Computed values

crystal	space group	system	method	remark	result
trigonal HfZrSe$_2$Te$_2$	P3m1	neutral Se vacancy defect (next to 3 Zr), 24-site supercell	PBE	-	electronic density of states near the Fermi level (within about 0.4 eV) 0.368 states/eV per atom
Co3NiB2	Cmmm	neutral B vacancy, 36-atom cell	PBEsol	-	electronic density of states near the Fermi level (within about 0.4 eV) 1.014 states/eV per atom; spin polarization ratio near the Fermi energy -44.95 %; net spin magnetization integrated over the cell 18.26 Bohr magnetons; highest spin magnetic moment among all atomic sites 1.275 Bohr magnetons
L21 LuAu$_2$In	-	Cd incorporated on the In sublattice, substituted fraction x = 1/8	WC	-	electronic density of states near the Fermi level (within about 0.4 eV) 0.388 states/eV per atom
CaPt3O4	Pm-3n	neutral Ca vacancy, 32-atom cell	PBEsol	-	electronic density of states near the Fermi level (within about 0.4 eV) 0.230 states/eV per atom
orthorhombic TiMo$_2$TaS$_8$	Pmm2	P incorporated on the S sublattice (next to 1 Mo and 2 Ti), substituted fraction x = 1/32	GFN1-xTB (tight binding)	-	electronic density of states near the Fermi level (within about 0.4 eV) 0.702 states/eV per atom
MoVS2Se2	P3m1	-	LDA	-	electronic density of states near the Fermi level (within about 0.4 eV) 0.383 states/eV per atom; spin polarization ratio near the Fermi energy -9.46 %; highest spin magnetic moment among all atomic sites 0.407 Bohr magnetons
Hf2S2SeTe	Pm	-	optB88-vdW	-	electronic density of states near the Fermi level (within about 0.4 eV) 0.295 states/eV per atom
BaNiS2	P4/nmm	Al substituting for Ni, 25% Al	PBEsol	-	electronic density of states near the Fermi level (within about 0.4 eV) 0.470 states/eV per atom; spin polarization ratio near the Fermi energy -9.90 %
hexagonal NaPt$_3$B	P6/mmm	neutral Na vacancy defect (20-fold site), 30-site supercell	PBE	-	electronic density of states near the Fermi level (within about 0.4 eV) 0.308 states/eV per atom
orthorhombic Ta$_2$F	Fmmm	C incorporated on the F sublattice, substituted fraction x = 1/12	r²SCAN+D3(BJ)-ATM	-	electronic density of states near the Fermi level (within about 0.4 eV) 0.638 states/eV per atom
triclinic TaReSi$_4$	P$\bar{1}$	-	LDA	-	electronic density of states near the Fermi level (within about 0.4 eV) 0.218 states/eV per atom
tetragonal NaLiSc$_2$Te$_4$	P4/mmm	-	SCAN	doubtful: the average over energy may be far from the value at the Fermi level itself, and can even change the other way	electronic density of states near the Fermi level (within about 0.4 eV) 0.145 states/eV per atom
cubic LiIrAl$_2$	Fm$\bar{3}$m	neutral Ir vacancy defect, 32-site supercell	rSCAN	-	electronic density of states near the Fermi level (within about 0.4 eV) 0.334 states/eV per atom
hexagonal NbMoS$_2$Se$_2$	P$\bar{6}$m2	Cl incorporated on the S sublattice, substituted fraction x = 1/8	PBE+D3(BJ)	-	electronic density of states near the Fermi level (within about 0.4 eV) 0.331 states/eV per atom
trigonal Al$_2$Cu	P$\bar{3}$m1	neutral C in an interstitial position, 27-site supercell	LAK	-	electronic density of states near the Fermi level (within about 0.4 eV) 0.273 states/eV per atom
rhombohedral HgZnSeTe	R3m	Au incorporated on the Hg sublattice, 14.3% Au substitution	LDA	-	electronic density of states near the Fermi level (within about 0.4 eV) 0.138 states/eV per atom
A15 Nb3Pt	Pm-3n	neutral Pt vacancy, 32-atom cell	r2SCAN	-	electronic density of states near the Fermi level (within about 0.4 eV) 1.021 states/eV per atom
niggliite (PtSn)	-	Ag incorporated on the Pt sublattice, 6.25% Ag substitution	PBE	-	electronic density of states near the Fermi level (within about 0.4 eV) 0.407 states/eV per atom
delta-tungsten mononitride	P$\bar{6}$m2	-	PBE	-	electronic density of states near the Fermi level (within about 0.4 eV) 0.509 states/eV per atom
tetragonal TiAu$_4$	I4/m	-	LDA	doubtful	electronic density of states near the Fermi level (within about 0.4 eV) 0.484 states/eV per atom
tetragonal Ni$_2$B (dinickel boride)	I4/mcm	neutral Ni antisite on the B site, 24-site supercell	PBE	-	electronic density of states near the Fermi level (within about 0.4 eV) 0.772 states/eV per atom
ZrSnSe3Te	P3m1	Sb substituting for Sn, 1 in 4	rev-vdW-DF2	-	electronic density of states near the Fermi level (within about 0.4 eV) 0.246 states/eV per atom
hexagonal TaHfC$_2$	P$\bar{6}$m2	neutral Hf vacancy defect, 32-site supercell	PBE	-	electronic density of states near the Fermi level (within about 0.4 eV) 0.276 states/eV per atom
fcc copper	-	Hf at a substitutional site, substituted fraction x = 1/27	PBE	-	electronic density of states near the Fermi level (within about 0.4 eV) 0.343 states/eV per atom